First-principles data

formula	symmetry	case	theory	remark	substitution energy E_sub [eV]
Mg2 S8 Sc1 Ti3	R-3m	As dopant on a S site (next to 1 Mg and 3 Ti), sublattice concentration 1/16	DFT-HSE06	doubtful: it includes the strain energy of another functional's geometry	1.5
ε-CoSi	-	Au dopant on a Si site, sublattice concentration 1/16	PET-OMat-S (machine-learned potential)	-	2.7
Pt1 S3 Sn1 Te1	Cm	Bi dopant on a Te site (site 1 of 2), sublattice concentration 1/4	DFT (LDA)	doubtful: it includes the strain energy of another functional's geometry	0.3
Ca1 F6 Rb2 Zn1	Fm-3m	Br dopant on a F site, sublattice concentration 1/24	vdW-DF3-opt1	-	3.4
Ni4 P4 Ti5	P-1	Co dopant on a Ni site, sublattice concentration 1/8	DFT-PBEsol	doubtful: it relaxed to a cell whose proportions differ from the given one's by over 8%	0.1
Sn2BiTaO6	R3	Ga substituting for Sn (site 2 of 2), 1 in 8	r2SCAN+rVV10	-	0.6
Ge	P43212	Pd substituting for Ge (site 1 of 2), 1 in 48	vdW-DF	doubtful: it includes the strain energy of another functional's geometry	0.7
Al1 As1 Ge1 Sr2	P-1	Sn dopant on a Ge site, sublattice concentration 1/6	SOGGA11	doubtful: it includes the strain energy of another functional's geometry	-0.2
Bi1 Hf2 Na1 O6	C2/m	Lu dopant on a Hf site, sublattice concentration 1/6	r2SCAN+D3(BJ)	doubtful: it includes the strain energy of another functional's geometry	1.7
Sn7 Ti10	P-31m	Sc dopant on a Ti site (14-fold site), sublattice concentration 1/20	r2SCAN+SOC	-	-0.1
ZnPbTi4N2	P-6m2	Al substituting for Ti (site 2 of 2), 1 in 16	rVV10	-	2.1
S2 Ti1	I4_1/amd	Sn dopant on a Ti site, sublattice concentration 1/8	AM05	doubtful: it includes the strain energy of another functional's geometry	3.4
HfPd6Ag	P4/mmm	Au substituting for Pd (next to 4 Ag and 8 Pd), 1 in 24	PET-OMat-S (machine-learned potential)	-	-0.2
Ga3 Ru1 Sc1	Pm-3m	Cd dopant on a Ga site (14-fold site), sublattice concentration 1/18	MS-PBEl	doubtful: it includes the strain energy of another functional's geometry	0.3
A15 Nb3Ir	-	Ta dopant on a Nb site, sublattice concentration 1/24	DFT-r2SCAN	-	-0.1
Al1 C1 La1 Y2	P2/m	Zr dopant on a La site, sublattice concentration 1/6	r2SCAN+SOC	doubtful: it includes the strain energy of another functional's geometry	-0.6